Task: estimate the DFT-PBE result for LaAsTe₃ (space group P2₁/m) (uniaxial ε_[100] = +3%, ε_⊥ = 0).
Answer: energy relative to the unstrained structure 7.466 meV per atom and uniaxial normal stress (compression negative) 2.442 GPa

Task: estimate the PET-OMAD-S (machine-learned potential) result for TaNb2C3 (space group P-3m1).
Answer: formation enthalpy -0.65 eV atom⁻¹